Calculations on GaH3⁻ formation by DEA to GaH3·THF with loss of THF in the gas phase (thf: tetrahydrofuran) with ωB97M-V//ωB97X-D3(BJ) (remark: not checked against measurements) yield a thermochemical threshold at 0 K of 0.46 eV.
Calculations on the gas-phase dissociative electron attachment e⁻ + tBu-dad → (CH3)3CNCHCHNC(CH2)(CH3)2 + H⁻ (parent molecule: 1,4-di-tert-butyl-1,4-diazabutadiene) with B2GP-PLYP-D3(BJ)//ωB97X-D3(BJ) (remark: not checked against measurements) yield a thermochemical threshold at 0 K of 3.74 eV.